Computed values

Crystal & Symmetry & Case & Method & Remark & Result \\
\hline
Sr$_{3}$Pd$_{3}$Si & No. 2 & - & DFT-HSE06 & - & density of states within about 0.4 eV of the Fermi level 0.374 states/eV per atom \\
Cu$_{3}$Sn & No. 194 & - & DFT-HSE06 & - & density of states within about 0.4 eV of the Fermi level 0.214 states/eV per atom \\
Ti$_{3}$Co$_{2}$Zn & No. 123 & - & MS-PBEl & - & density of states within about 0.4 eV of the Fermi level 1.064 states/eV per atom \\
Y$_{2}$AuZn & No. 123 & Cd at the Au position, substituted fraction x = 1/8 & DFT-HSE06 & - & density of states within about 0.4 eV of the Fermi level 0.524 states/eV per atom \\
D022 vanadium trialuminide & No. 139 & Bi at the Al position (site 1 of 2), substituted fraction x = 1/27 & DFT-HSE06 & doubtful: the average over energy may be far from the value at the Fermi level itself, and can even change the other way & density of states within about 0.4 eV of the Fermi level 0.198 states/eV per atom \\
Ca$_{2}$Ir$_{4}$ZnGa$_{3}$ & No. 115 & neutral missing Ga atom (4-fold site), 30 atoms/cell & DFT-HSE06 & - & density of states within about 0.4 eV of the Fermi level 0.408 states/eV per atom \\
Nb$_{4}$CuNiAl$_{6}$ & No. 10 & - & DFT-PBEsol & - & density of states within about 0.4 eV of the Fermi level 0.518 states/eV per atom; energy of mixing from Nb2CuAl3 and Nb2NiAl3 in the R-3m structure 0.821 meV/atom \\
epsilon-FeSi-type nickel monosilicide & - & Sn at the Si position, x_Sn = 12.5% & DFT-HSE06 & - & density of states within about 0.4 eV of the Fermi level 0.263 states/eV per atom \\
Hf$_{20}$Pd$_{11}$Pt & No. 139 & - & DFT-PBEsol & - & density of states within about 0.4 eV of the Fermi level 0.770 states/eV per atom \\
Fe$_{4}$CoNi$_{11}$ & No. 123 & Cu at the Fe position (site 3 of 3), x_Cu = 25% & DFT-PBEsol & - & density of states within about 0.4 eV of the Fermi level 0.900 states/eV per atom; spin polarisation near the Fermi level -56.15 %; net spin moment of the cell 16.61 μB; largest spin moment on one atom 2.840 μB \\
RhPtPdSn & No. 47 & neutral Rh on the Sn site, 32 atoms/cell & r²SCAN+SOC & - & density of states within about 0.4 eV of the Fermi level 0.913 states/eV per atom \\
ZrPd$_{2}$Cu & No. 59 & Ti at the Zr position, substituted fraction x = 1/8 & DFT-HSE06 & - & density of states within about 0.4 eV of the Fermi level 0.342 states/eV per atom \\
Pd$_{2}$Te$_{3}$ & No. 166 & neutral missing Te atom (6-fold site), 35 atoms/cell & r²SCAN+D3(BJ) & - & density of states within about 0.4 eV of the Fermi level 0.526 states/eV per atom \\
Co$_{4}$Ni & No. 87 & - & DFT (LDA) & - & density of states within about 0.4 eV of the Fermi level 1.254 states/eV per atom; spin polarisation near the Fermi level -51.61 %; largest spin moment on one atom 1.618 μB \\
ZrPdIn$_{5}$ & No. 123 & Cu at the Pd position, substituted fraction x = 1/4 & BEEF-vdW & - & density of states within about 0.4 eV of the Fermi level 0.532 states/eV per atom \\
CaMgSn$_{6}$ & No. 123 & neutral missing Ca atom, 32 atoms/cell & HSEsol & - & density of states within about 0.4 eV of the Fermi level 0.399 states/eV per atom \\
CuCo$_{3}$Ni$_{2}$S$_{8}$ & No. 160 & neutral Cu on the Ni site (6-fold site), 28 atoms/cell & DFT (LDA) & - & density of states within about 0.4 eV of the Fermi level 0.579 states/eV per atom \\
La$_{2}$Y$_{2}$Sn$_{2}$O & No. 139 & neutral missing Sn atom, 35 atoms/cell & DFT-PBEsol & - & density of states within about 0.4 eV of the Fermi level 0.858 states/eV per atom \\
TiMoS$_{2}$Te$_{2}$ & No. 187 & - & DFT (LDA) & - & density of states within about 0.4 eV of the Fermi level 0.640 states/eV per atom \\
La$_{2}$Pd$_{4}$AgSb$_{3}$ & No. 21 & - & DFT-r2SCAN & - & density of states within about 0.4 eV of the Fermi level 0.393 states/eV per atom \\
Mg$_{2}$YPd & No. 63 & Pt at the Pd position, substituted fraction x = 1/6 & DFT-PBEsol & - & density of states within about 0.4 eV of the Fermi level 0.565 states/eV per atom \\
iridium(IV) oxide & No. 136 & Zn at the Ir position, substituted fraction x = 1/8 & r²SCAN+rVV10 & - & density of states within about 0.4 eV of the Fermi level 0.469 states/eV per atom \\
YZr$_{4}$Ru$_{5}$ & No. 123 & - & DFT-PBEsol & - & density of states within about 0.4 eV of the Fermi level 0.334 states/eV per atom \\
Zr$_{5}$Te$_{4}$ & No. 87 & B at the Te position, substituted fraction x = 1/12 & HISS & - & density of states within about 0.4 eV of the Fermi level 0.529 states/eV per atom \\
TiFe$_{2}$Al & No. 123 & - & v2-sregTM & - & density of states within about 0.4 eV of the Fermi level 0.792 states/eV per atom; largest spin moment on one atom 0.499 μB \\
Pt$_{2}$AuAg$_{8}$ & No. 12 & - & DFT-PBEsol & - & density of states within about 0.4 eV of the Fermi level 0.329 states/eV per atom; shear modulus (Hill average) 41.13 GPa; Young's modulus (Hill average) 112.9 GPa; Poisson's ratio (Hill average) 0.372; longitudinal speed of sound in a polycrystal 3.878 km/s; transverse speed of sound in a polycrystal 1.749 km/s \\
AuIn2 & Fm-3m & Hg substituting for In, 1 in 16 & BEEF-vdW & - & density of states within about 0.4 eV of the Fermi level 0.384 states/eV per atom \\
Au2Ag & I41/amd & neutral Au vacancy (next to 4 Ag and 8 Au), 24-atom cell & optB88-vdW & - & density of states within about 0.4 eV of the Fermi level 0.312 states/eV per atom \\
Hf$_{4}$BN$_{2}$ & No. 63 & S at the N position, substituted fraction x = 1/12 & DFT (LDA) & - & density of states within about 0.4 eV of the Fermi level 0.394 states/eV per atom \\
CaAu3Sn3 & P21/m & - & vdW-DF2 & - & density of states within about 0.4 eV of the Fermi level 0.421 states/eV per atom \\
Fe$_{5}$Pt$_{3}$ & No. 65 & - & DFT-PBEsol & - & density of states within about 0.4 eV of the Fermi level 1.020 states/eV per atom; spin polarisation near the Fermi level -30.55 %; largest spin moment on one atom 2.774 μB \\
TaMoSi & No. 189 & Re at the Mo position, substituted fraction x = 1/9 & r²SCAN+rVV10 & - & density of states within about 0.4 eV of the Fermi level 0.294 states/eV per atom \\